When the tetragonal MgF2(100)/rhombohedral RbNdO2(10-14) heterojunction is calculated with r2SCAN+rVV10 with HSE06 band edges (remark: 4f levels left out), the valence band offset of MgF2 with respect to RbNdO2 is -4.78 eV and the conduction band offset of MgF2 with respect to RbNdO2 is 0.0596 eV.
We ran r2SCAN+rVV10 with HSE06 band edges on Pnma NaMgF3(010) on Cmce Bi2TeO6(010) and found that its valence band offset of NaMgF3 with respect to Bi2TeO6 is -2.47 eV and its conduction band offset of NaMgF3 with respect to Bi2TeO6 is 4.18 eV.
We ran r2SCAN+rVV10 with HSE06 band edges on the cubic AlAs(110)/tetragonal InGaP2(112) [zincblende (110)] heterojunction and found that its valence band offset of AlAs with respect to InGaP2 is -0.199 eV and its conduction band offset of AlAs with respect to InGaP2 is 0.000537 eV.
When Pm-3m CsPbF3(110) on Pnma Sb2Se3(100) is calculated with r2SCAN+rVV10 with HSE06 band edges, the valence band offset of CsPbF3 with respect to Sb2Se3 is 0.340 eV and the conduction band offset of CsPbF3 with respect to Sb2Se3 is 1.76 eV.
When the trigonal SnS2(0001)/trigonal Hf2N2S(0001) heterojunction, coincidence cell 2 is calculated with r2SCAN+rVV10 with HSE06 band edges, the valence band offset of SnS2 with respect to Hf2N2S is -1.33 eV and the conduction band offset of SnS2 with respect to Hf2N2S is -0.797 eV.
When Fm-3m NaF(100) on R-3m RbPrSe2(10-14) is calculated with r2SCAN+rVV10 with HSE06 band edges (remark: 4f levels left out), the valence band offset of NaF with respect to RbPrSe2 is -4.51 eV and the conduction band offset of NaF with respect to RbPrSe2 is 1.81 eV.
We ran r2SCAN+rVV10 with HSE06 band edges on the tetragonal ZnGeAs2(110)/cubic TbNiSb(110) heterojunction (remark: 4f levels left out) and found that its valence band offset of ZnGeAs2 with respect to TbNiSb is -0.160 eV and its conduction band offset of ZnGeAs2 with respect to TbNiSb is 0.414 eV.
When the cubic KMgF3(100)/orthorhombic PbZrO3(100) heterojunction is calculated with r2SCAN+rVV10 with HSE06 band edges, the valence band offset of KMgF3 with respect to PbZrO3 is -3.74 eV and the conduction band offset of KMgF3 with respect to PbZrO3 is 2.52 eV.
When the tetragonal AlGaAs2(100) [zincblende (110)]/rhombohedral CuGaO2(01-12) heterojunction is calculated with r2SCAN+rVV10 with HSE06 band edges, the valence band offset of AlGaAs2 with respect to CuGaO2 is 0.812 eV and the conduction band offset of AlGaAs2 with respect to CuGaO2 is 0.122 eV.
When the tetragonal GdVO4(100)/tetragonal LuVO4(100) heterojunction is calculated with r2SCAN+rVV10 with HSE06 band edges (remark: 4f levels left out), the valence band offset of GdVO4 with respect to LuVO4 is -0.193 eV and the conduction band offset of GdVO4 with respect to LuVO4 is -0.155 eV.
When the tetragonal MgSb2O6(100)/cubic CdTe(100) heterojunction is calculated with r2SCAN+rVV10 with HSE06 band edges, the valence band offset of MgSb2O6 with respect to CdTe is -3.38 eV and the conduction band offset of MgSb2O6 with respect to CdTe is -1.40 eV.
When the hexagonal AlN(11-20)/tetragonal CaMoO4(001) heterojunction is calculated with r2SCAN+rVV10 with HSE06 band edges, the valence band offset of AlN with respect to CaMoO4 is 1.73 eV and the conduction band offset of AlN with respect to CaMoO4 is 2.56 eV.
When the cubic MgS(100)/cubic CuCl(100) heterojunction, coincidence cell 2 is calculated with r2SCAN+rVV10 with HSE06 band edges, the valence band offset of MgS with respect to CuCl is -0.429 eV and the conduction band offset of MgS with respect to CuCl is 1.04 eV.
When the cubic ZnGa2O4(100)/monoclinic Li3TaO4(001) heterojunction is calculated with r2SCAN+rVV10 with HSE06 band edges, the valence band offset of ZnGa2O4 with respect to Li3TaO4 is -0.932 eV and the conduction band offset of ZnGa2O4 with respect to Li3TaO4 is -2.67 eV.
We ran r2SCAN+rVV10 with HSE06 band edges on the monoclinic Nb2O5(100)/4H SiC(11-20) heterojunction and found that its valence band offset of Nb2O5 with respect to SiC is -2.10 eV and its conduction band offset of Nb2O5 with respect to SiC is -1.13 eV.
When Fm-3m LiBr(100) on R-3m KNdTe2(0001), fit 2 is calculated with r2SCAN+rVV10 with HSE06 band edges (remark: 4f levels left out), the valence band offset of LiBr with respect to KNdTe2 is -4.52 eV and the conduction band offset of LiBr with respect to KNdTe2 is 0.0275 eV.
When the hexagonal BeO(10-10)/cubic SrO(100) heterojunction is calculated with r2SCAN+rVV10 with HSE06 band edges, the valence band offset of BeO with respect to SrO is -1.36 eV and the conduction band offset of BeO with respect to SrO is 3.46 eV.
We ran r2SCAN+rVV10 with HSE06 band edges on the hexagonal GaS(0001)/InSe(0001) (P63/mmc) heterojunction and found that its valence band offset of GaS with respect to InSe is -0.370 eV and its conduction band offset of GaS with respect to InSe is 0.786 eV.
We ran r2SCAN+rVV10 with HSE06 band edges on the orthorhombic CaZrO3(010)/rhombohedral La4Ti3O12(10-14) heterojunction and found that its valence band offset of CaZrO3 with respect to La4Ti3O12 is -0.847 eV and its conduction band offset of CaZrO3 with respect to La4Ti3O12 is 0.291 eV.
We ran r2SCAN+rVV10 with HSE06 band edges on P63/mmc BN(0001) on Fd-3m Ge(100), fit 2 and found that its valence band offset of BN with respect to Ge is -2.33 eV and its conduction band offset of BN with respect to Ge is 2.51 eV.
When R-3m SmSI(0001) on P63mc AlN(10-10) is calculated with r2SCAN+rVV10 with HSE06 band edges (remark: 4f levels left out), the valence band offset of SmSI with respect to AlN is -0.178 eV and the conduction band offset of SmSI with respect to AlN is -2.65 eV.
We ran r2SCAN+rVV10 with HSE06 band edges on the hexagonal MgTe(10-10)/orthorhombic CsS(010) heterojunction and found that its valence band offset of MgTe with respect to CsS is -0.116 eV and its conduction band offset of MgTe with respect to CsS is 0.294 eV.
When the tetragonal BaO2(110)/monoclinic HfO2(10-1) heterojunction is calculated with r2SCAN+rVV10 with HSE06 band edges, the valence band offset of BaO2 with respect to HfO2 is 1.49 eV and the conduction band offset of BaO2 with respect to HfO2 is -0.318 eV.
We ran r2SCAN+rVV10 with HSE06 band edges on Pnma MoO3(100) on Pm-3m ScF3(110) and found that its valence band offset of MoO3 with respect to ScF3 is 1.78 eV and its conduction band offset of MoO3 with respect to ScF3 is -3.80 eV.
We ran r2SCAN+rVV10 with HSE06 band edges on the cubic BN(110)/tetragonal HfSiO4(110) heterojunction and found that its valence band offset of BN with respect to HfSiO4 is 2.96 eV and its conduction band offset of BN with respect to HfSiO4 is 1.46 eV.
We ran r2SCAN+rVV10 with HSE06 band edges on Pbca ZnSb(100) on F-43m GaAs(100) and found that its valence band offset of ZnSb with respect to GaAs is 0.786 eV.
Experimentally, the interface of GaAs with CdTe has a valence band offset of 0.21 eV (GaAs's edge is the higher, (110) face, crystalline CdTe on cleaved GaAs(110), photoemission) and a conduction band offset of 0.13 eV (in size, (110) face, crystalline CdTe on cleaved GaAs(110), photoemission). When the cubic GaAs(110)/cubic CdTe(110) heterojunction is calculated with r2SCAN+rVV10 with HSE06 band edges, the valence band offset of GaAs with respect to CdTe is 0.450 eV and the conduction band offset of GaAs with respect to CdTe is 0.464 eV.
We ran r2SCAN+rVV10 with HSE06 band edges on the cubic NaCl(100)/orthorhombic TlI(111) heterojunction and found that its valence band offset of NaCl with respect to TlI is -2.03 eV and its conduction band offset of NaCl with respect to TlI is 2.41 eV.
When the trigonal CaMg2N2(10-11)/cubic ZnSe(110) heterojunction is calculated with r2SCAN+rVV10 with HSE06 band edges, the valence band offset of CaMg2N2 with respect to ZnSe is 1.22 eV and the conduction band offset of CaMg2N2 with respect to ZnSe is 2.19 eV.
When the cubic GaP(110)/triclinic HfZrO4(001) [baddeleyite (001)] heterojunction is calculated with r2SCAN+rVV10 with HSE06 band edges, the valence band offset of GaP with respect to HfZrO4 is 2.41 eV and the conduction band offset of GaP with respect to HfZrO4 is -0.746 eV.
When the cubic BaO(100)/cubic RbF(100) heterojunction is calculated with r2SCAN+rVV10 with HSE06 band edges, the valence band offset of BaO with respect to RbF is 3.85 eV and the conduction band offset of BaO with respect to RbF is -0.669 eV.
We ran r2SCAN+rVV10 with HSE06 band edges on the rhombohedral Al2O3(0001)/trigonal TiS2(0001) heterojunction and found that its valence band offset of Al2O3 with respect to TiS2 is -0.843 eV and its conduction band offset of Al2O3 with respect to TiS2 is 6.74 eV.